formula; symmetry; system; functional; remark; energy of formation [eV]
Cd₂ZnS₃; #44; Cd_Zn (q = 0) center, 30 atoms per supercell, pure elements as reference; vdW-DF-cx; doubtful: it includes the strain energy of another functional's geometry; 0.31
In₃GaP₂As₂; #25; V_As (q = 0) center (next to 4 In), 32 atoms per supercell, pure elements as reference; PBEsol; -; 2.17
ThPt₂; #227; V_Pt (q = 0) center, 24-atom simulation cell, Pt-rich chemical potentials; PBEsol; -; 2.78
NiAs₂; #2; Liᵢ (q = 0) center, 30-atom simulation cell, Ni-rich chemical potentials; PBEsol; -; -0.34